crystal	case	functional	remark	lowest-energy charge state over the entire Si0.75Ge0.25 bandgap [e]
Si dangling bond (backed by two Si and one O) with added NH2 near the interface of SiO2 on Si0.75Ge0.25(001) strained to Si	at a depth of 0.8 Å in the Si0.75Ge0.25 from interface 2	r2SCAN	one site in one model; shallow levels aren't counted; a lower structure may be missing; its depth differs with its charge	0.00